a single Cu adatom on Al(111) with Zn in a quarter of its top layer
functional: transition-state theory on r2SCAN+rVV10
remark: not checked against measurements; the added element's arrangement is assumed
jump rate per path along the easiest diffusion direction at 25 °C: 3.9e+09 s⁻¹
jump rate per path along the easiest diffusion direction at 100 °C: 1.5e+10 s⁻¹
jump rate per path along the easiest diffusion direction at 250 °C: 6.8e+10 s⁻¹

adsorbed P monomer on ML 1T-ZrS<sub>2</sub>
functional: transition-state theory on PBEsol with r2SCAN+rVV10's prefactor
remark: the same calculation in r2SCAN+rVV10 missed its lab check on barriers
jump rate per path along the easiest diffusion direction at 25 °C: 340000 s⁻¹
jump rate per path along the easiest diffusion direction at 100 °C: 7.8e+06 s⁻¹
jump rate per path along the easiest diffusion direction at 250 °C: 2.7e+08 s⁻¹
jump rate per path along the easiest diffusion direction at 400 °C: 2e+09 s⁻¹

Al adatom on Cu(110)
functional: transition-state theory on RPBE with r2SCAN+rVV10's prefactor
remark: the same calculation in r2SCAN+rVV10 missed its lab check on barriers
jump rate per path along the easiest diffusion direction at 25 °C: 8.6e+08 s⁻¹
jump rate per path along the easiest diffusion direction at 100 °C: 4.6e+09 s⁻¹
jump rate per path along the easiest diffusion direction at 250 °C: 3.1e+10 s⁻¹
jump rate per path along the easiest diffusion direction at 400 °C: 8.9e+10 s⁻¹

lone Pt adatom on the H-terminated diamond(111) surface, one H per top-layer C atom
functional: transition-state theory on r2SCAN+rVV10
remark: this method missed its lab check on barriers; it has partly or wholly broken a bond of the surface; the prefactor is assumed, and may be tenfold off
jump rate per path along the easiest diffusion direction at 25 °C: 3.2e-17 s⁻¹
jump rate per path along the easiest diffusion direction at 100 °C: 3.1e-11 s⁻¹
jump rate per path along the easiest diffusion direction at 250 °C: 0.00022 s⁻¹
jump rate per path along the easiest diffusion direction at 400 °C: 1.5 s⁻¹

a single Pd adatom on Ru(10-10)
functional: transition-state theory on r2SCAN+rVV10 with PBEsol's prefactor
remark: this method missed its lab check on barriers; the slab's magnetism may be an artefact
jump rate per path along the easiest diffusion direction at 25 °C: 1e+07 s⁻¹
jump rate per path along the easiest diffusion direction at 100 °C: 1.4e+08 s⁻¹
jump rate per path along the easiest diffusion direction at 250 °C: 3e+09 s⁻¹
jump rate per path along the easiest diffusion direction at 400 °C: 1.6e+10 s⁻¹

P adatom on Mo(100)
functional: transition-state theory on PBEsol
remark: the same calculation in r2SCAN+rVV10 missed its lab check on barriers
jump rate per path along the easiest diffusion direction at 25 °C: 1.6e-16 s⁻¹
jump rate per path along the easiest diffusion direction at 100 °C: 9.1e-11 s⁻¹
jump rate per path along the easiest diffusion direction at 250 °C: 0.00034 s⁻¹
jump rate per path along the easiest diffusion direction at 400 °C: 1.5 s⁻¹

Cu₁ on 1.5% biaxially strained (tensile) monolayer WSe<sub>2</sub>
functional: transition-state theory on PBEsol with r2SCAN+rVV10's prefactor
remark: the same calculation in r2SCAN+rVV10 missed its lab check on barriers
jump rate per path along the easiest diffusion direction at 25 °C: 7.1e+07 s⁻¹
jump rate per path along the easiest diffusion direction at 100 °C: 6.7e+08 s⁻¹
jump rate per path along the easiest diffusion direction at 250 °C: 8.8e+09 s⁻¹
jump rate per path along the easiest diffusion direction at 400 °C: 3.7e+10 s⁻¹

one Sb adatom on H/Si(100)-(2×1) with H–Si–Si–H dimers
functional: transition-state theory on HSE06//r2SCAN+rVV10 with r2SCAN+rVV10's prefactor
remark: the same calculation in r2SCAN+rVV10 missed its lab check on barriers
jump rate per path along the easiest diffusion direction at 25 °C: 9.7e-21 s⁻¹
jump rate per path along the easiest diffusion direction at 100 °C: 3.9e-14 s⁻¹
jump rate per path along the easiest diffusion direction at 250 °C: 1.3e-06 s⁻¹
jump rate per path along the easiest diffusion direction at 400 °C: 0.020 s⁻¹

a single Pt adatom on Rh(111) under 3% of biaxial tension
functional: transition-state theory on r2SCAN+rVV10 with PBEsol's prefactor
remark: not checked against measurements; the slab's magnetism may be an artefact
jump rate per path along the easiest diffusion direction at 25 °C: 2.2e+09 s⁻¹
jump rate per path along the easiest diffusion direction at 100 °C: 8.6e+09 s⁻¹
jump rate per path along the easiest diffusion direction at 250 °C: 4e+10 s⁻¹

a single Al adatom on Re(0001)
functional: transition-state theory on r2SCAN+rVV10
remark: this method missed its lab check on barriers
jump rate per path along the easiest diffusion direction at 25 °C: 2.2e+08 s⁻¹
jump rate per path along the easiest diffusion direction at 100 °C: 1.6e+09 s⁻¹
jump rate per path along the easiest diffusion direction at 250 °C: 1.5e+10 s⁻¹
jump rate per path along the easiest diffusion direction at 400 °C: 5.3e+10 s⁻¹

Pt₁ on 1.5% biaxially strained (tensile) monolayer MoS<sub>2</sub>
functional: transition-state theory on HSE06//r2SCAN+rVV10 with r2SCAN+rVV10's prefactor
remark: the same calculation in r2SCAN+rVV10 missed its lab check on barriers
jump rate per path along the easiest diffusion direction at 25 °C: 15 s⁻¹
jump rate per path along the easiest diffusion direction at 100 °C: 2700 s⁻¹
jump rate per path along the easiest diffusion direction at 250 °C: 1.1e+06 s⁻¹
jump rate per path along the easiest diffusion direction at 400 °C: 2.9e+07 s⁻¹

single Nb adatom on one-layer MoSe<sub>2</sub>
functional: transition-state theory on PBEsol with r2SCAN+rVV10's prefactor
remark: the same calculation in r2SCAN+rVV10 missed its lab check on barriers; a closer site of lower spin may have been missed
jump rate per path along the easiest diffusion direction at 25 °C: 1.2 s⁻¹
jump rate per path along the easiest diffusion direction at 100 °C: 430 s⁻¹
jump rate per path along the easiest diffusion direction at 250 °C: 360000 s⁻¹
jump rate per path along the easiest diffusion direction at 400 °C: 1.5e+07 s⁻¹

isolated Ru adatom on a pseudomorphic Cu monolayer on Pt(111)
functional: transition-state theory on PBEsol with r2SCAN+rVV10's prefactor
remark: not checked against measurements; the adatom is metastable, as it's lower once it enters or rearranges the surface; it's partly embedded in the top layer; functionals disagree on its spin; the added element's arrangement is assumed
jump rate per path along the easiest diffusion direction at 25 °C: 150000 s⁻¹
jump rate per path along the easiest diffusion direction at 100 °C: 4.5e+06 s⁻¹
jump rate per path along the easiest diffusion direction at 250 °C: 2.2e+08 s⁻¹
jump rate per path along the easiest diffusion direction at 400 °C: 1.9e+09 s⁻¹

a single Sb adatom on Ir(100)
functional: transition-state theory on r2SCAN+rVV10
remark: this method missed its lab check on barriers
jump rate per path along the easiest diffusion direction at 25 °C: 3.3e-07 s⁻¹
jump rate per path along the easiest diffusion direction at 100 °C: 0.0021 s⁻¹
jump rate per path along the easiest diffusion direction at 250 °C: 44 s⁻¹
jump rate per path along the easiest diffusion direction at 400 °C: 11000 s⁻¹

Ti adatom on Nb(110)
functional: transition-state theory on r2SCAN+rVV10
remark: this method missed its lab check on barriers; functionals disagree on its spin
jump rate per path along the easiest diffusion direction at 25 °C: 1.5e+10 s⁻¹
jump rate per path along the easiest diffusion direction at 100 °C: 3.9e+10 s⁻¹

adsorbed Rh monomer on ML 1T-HfS<sub>2</sub>
functional: transition-state theory on PBEsol with r2SCAN+rVV10's prefactor
remark: the same calculation in r2SCAN+rVV10 missed its lab check on barriers
jump rate per path along the easiest diffusion direction at 25 °C: 0.00038 s⁻¹
jump rate per path along the easiest diffusion direction at 100 °C: 0.62 s⁻¹
jump rate per path along the easiest diffusion direction at 250 °C: 2800 s⁻¹
jump rate per path along the easiest diffusion direction at 400 °C: 300000 s⁻¹

single Ta atom adsorbed on W(110) at a biaxial strain of −1.5%
functional: transition-state theory on RPBE with r2SCAN+rVV10's prefactor
remark: not checked against measurements
jump rate per path along the easiest diffusion direction at 25 °C: 2.2 s⁻¹
jump rate per path along the easiest diffusion direction at 100 °C: 520 s⁻¹
jump rate per path along the easiest diffusion direction at 250 °C: 260000 s⁻¹
jump rate per path along the easiest diffusion direction at 400 °C: 8.3e+06 s⁻¹

single Ge adatom on one-layer MoTe<sub>2</sub>
functional: transition-state theory on HSE06//r2SCAN+rVV10 with r2SCAN+rVV10's prefactor
remark: the same calculation in r2SCAN+rVV10 missed its lab check on barriers; functionals disagree on its spin
jump rate per path along the easiest diffusion direction at 25 °C: 4.7e+09 s⁻¹
jump rate per path along the easiest diffusion direction at 100 °C: 1.1e+10 s⁻¹

a single Sn adatom on bare InAs(110)
functional: transition-state theory on r2SCAN+rVV10
remark: this method missed its lab check on barriers; the adatom is metastable, as it's lower once it enters or rearranges the surface
jump rate per path along the easiest diffusion direction at 25 °C: 94000 s⁻¹
jump rate per path along the easiest diffusion direction at 100 °C: 2.7e+06 s⁻¹
jump rate per path along the easiest diffusion direction at 250 °C: 1.3e+08 s⁻¹
jump rate per path along the easiest diffusion direction at 400 °C: 1.1e+09 s⁻¹

one adsorbed Cr atom on the bare (100) surface of TiC
functional: transition-state theory on r2SCAN+rVV10
remark: this method missed its lab check on barriers
jump rate per path along the easiest diffusion direction at 25 °C: 4.4e+08 s⁻¹
jump rate per path along the easiest diffusion direction at 100 °C: 1.9e+09 s⁻¹
jump rate per path along the easiest diffusion direction at 250 °C: 1e+10 s⁻¹
jump rate per path along the easiest diffusion direction at 400 °C: 2.6e+10 s⁻¹

single Ni atom adsorbed on Au(111) at a biaxial strain of −3%
functional: transition-state theory on RPBE
remark: not checked against measurements; the adatom is metastable, as it's lower once it enters or rearranges the surface; the prefactor is assumed, and may be tenfold off; only a scale, as the barrier is under 3 kT
jump rate per path along the easiest diffusion direction at 25 °C: 1e+12 s⁻¹
jump rate per path along the easiest diffusion direction at 100 °C: 1.8e+12 s⁻¹
jump rate per path along the easiest diffusion direction at 250 °C: 3.8e+12 s⁻¹
jump rate per path along the easiest diffusion direction at 400 °C: 6.2e+12 s⁻¹

one adsorbed B atom on the bare (110) surface of RuAl
functional: transition-state theory on r2SCAN+rVV10 with rev-vdW-DF2's prefactor
remark: this method missed its lab check on barriers; the program warned about an electronic state; the slab's magnetism may be an artefact
jump rate per path along the easiest diffusion direction at 25 °C: 2.4e-17 s⁻¹
jump rate per path along the easiest diffusion direction at 100 °C: 2.2e-11 s⁻¹
jump rate per path along the easiest diffusion direction at 250 °C: 0.00014 s⁻¹
jump rate per path along the easiest diffusion direction at 400 °C: 0.83 s⁻¹

a single Co adatom on Ta(110) with Pd in a quarter of its top layer
functional: transition-state theory on RPBE with r2SCAN+rVV10's prefactor
remark: not checked against measurements; functionals disagree on its spin; the added element's arrangement is assumed
jump rate per path along the easiest diffusion direction at 25 °C: 0.64 s⁻¹
jump rate per path along the easiest diffusion direction at 100 °C: 230 s⁻¹
jump rate per path along the easiest diffusion direction at 250 °C: 190000 s⁻¹
jump rate per path along the easiest diffusion direction at 400 °C: 8.1e+06 s⁻¹

single cobalt adatom on two pseudomorphic layers of Ni on Co(0001)
functional: transition-state theory on r2SCAN+rVV10 with RPBE's prefactor
remark: not checked against measurements; the added element's arrangement is assumed; only a scale, as the barrier is under 3 kT
jump rate per path along the easiest diffusion direction at 25 °C: 1.4e+11 s⁻¹
jump rate per path along the easiest diffusion direction at 100 °C: 2.5e+11 s⁻¹
jump rate per path along the easiest diffusion direction at 250 °C: 4.8e+11 s⁻¹
jump rate per path along the easiest diffusion direction at 400 °C: 6.9e+11 s⁻¹